## Sr6Bi2Ga12O27 (R3)
r2SCAN shifted to the HSE06 gap results
refractive index for 589 nm light polarised normal to the c axis: 1.86
refractive index along the c axis at 589 nm: 1.87

## K2TiSeS2 (Cmcm)
r2SCAN+rVV10 shifted to the HSE06 gap results
refractive index n along [100] at λ = 589 nm: 2.35
b-axis refractive index at 589 nm: 2.59
refractive index along the c axis at 589 nm: 3.57

## ordered W0.5Mo0.5TeSe (P3m1)
r2SCAN+rVV10 shifted to the HSE06 gap results
refractive index for 589 nm light polarised normal to the c axis: 4.93
refractive index along the c axis at 589 nm: 3.79

## CrF3 (R-3c)
r2SCAN+U shifted to the HSE06 gap results
refractive index for 589 nm light polarised normal to the c axis: 1.61
refractive index along the c axis at 589 nm: 1.62
measured: refractive index = 1.568 (at 589 nm, in the basal plane), refractive index = 1.582 (at 589 nm, along c)